We ran PBEsol on neutral Al(Ir) in Al₅Cu₃Ir₂ (No. 12) (30-atom cell) and found that its density of states within about 0.4 eV of the Fermi level is 0.275 states/eV per atom.
We ran r2SCAN on TaWSi (Pnma) and found that its density of states within about 0.4 eV of the Fermi level is 0.564 states/eV per atom.
We ran HSE06 on neutral V(Mo) in CuMoZr₂ (No. 225) (32-atom cell) and found that its density of states within about 0.4 eV of the Fermi level is 0.634 states/eV per atom.
When In(Pd) (4-fold site) in AgAl₄Pd₃Y₂ (No. 21) (1 in 9) is calculated with r2SCAN+SOC, the density of states within about 0.4 eV of the Fermi level is 0.530 states/eV per atom.
We ran r2SCAN+rVV10 on Cu(Ti) in alpha-AuTi (1 in 16) and found that its density of states within about 0.4 eV of the Fermi level is 0.641 states/eV per atom.
When Pd(Pt) (12-fold site) in AsCrPt₅ (No. 123) (1 in 20) is calculated with SOGGA, the density of states within about 0.4 eV of the Fermi level is 0.760 states/eV per atom, the spin polarisation near the Fermi level is 68.65 %, the net spin moment of the cell is 12.73 μB and the largest spin moment on one atom is 2.884 μB.
We ran rVV10 on Ge₃Sc₄ (No. 220) and found that its density of states within about 0.4 eV of the Fermi level is 0.546 states/eV per atom.
When neutral Au(Pd) in AuPd₂Sn₄ (No. 166) (28-atom cell) is calculated with HISS, the density of states within about 0.4 eV of the Fermi level is 0.296 states/eV per atom.
We ran r2SCAN on neutral v(Ag) in Ag₂BaS₄V (No. 23) (32-atom cell) and found that its density of states within about 0.4 eV of the Fermi level is 0.259 states/eV per atom, its spin polarisation near the Fermi level is 92.44 %, its net spin moment of the cell is 3.018 μB and its largest spin moment on one atom is 0.983 μB.
When Ag₃Au₂La₃ (No. 157) is calculated with HSEsol, the density of states within about 0.4 eV of the Fermi level is 0.613 states/eV per atom.
We ran rVV10 on Cl(Se) (site 4 of 4) in CrSe₄Ta₂Te₂ (No. 156) (25% Cl) (remark: not the ground state; doubtful) and found that its density of states within about 0.4 eV of the Fermi level is 0.454 states/eV per atom.
When Zn(Al) (next to 4 Rh and 4 Ru) in Al₃CoRhRu (No. 99) (1 in 12) is calculated with r2SCAN, the density of states within about 0.4 eV of the Fermi level is 0.414 states/eV per atom.